First-principles data

Compound	Space group	Case	Theory	Remark	Result
SrZn2Sb2	P-3m1, No. 164	-	rSCAN	-	N(E) within ~0.4 eV of EF 0.035 states/eV per atom
ordered Mg0.5Zn0.5Br2	C2/m, No. 12	ultrathin sheet, 2-layer slab	HSE06@PBE	-	computed energy band gap 4.7 eV
ScAlN2	Pna21	(010) surface, 13.7 Å film	BLYP	-	computed smallest valence-to-conduction band gap at the same k-point 2.567 eV
PdNiGe (100)	P4/nmm, No. 129	slab thickness = 5.4 Å	DFT (r2SCAN)	doubtful: it includes the strain energy of another functional's geometry	γ_surf 1.7 J m⁻²
Ga6Te3SeS2	-	ultrathin sheet	DFT (PBE)	doubtful	electron affinity (EA) 4.1 eV
InGaSe2	P-3m1	sheet, 1 layer	PBE+D3(BJ)	-	me* 0.16 m0
VMo3	Cmmm	-	DFT (PBEsol)	-	lowest Γ-point phonon frequency excluding acoustic modes (imaginary reported as negative) 120.5 cm⁻¹
CdI2-type nickel ditelluride	-	Ni_Te^0 center, 27-atom simulation cell, Ni-rich chemical potentials	DFT (PBE)	-	formation energy 1.2 eV